First-principles data

Compound, Space group, measured, Method, Remark, Result
PtPd2Al, I4/mcm, -, optB88-vdW, -, electronic density of states near the Fermi level (within about 0.4 eV) 0.568 states/eV per atom
BP, P63/mmc, "BP (phase not stated): formation enthalpy = -27.6 kcal/mol (298 K, crystalline, fluorine bomb calorimetry)", HSE, doubtful: it includes the strain energy of another functional's geometry, heat of formation 0.9 eV per atom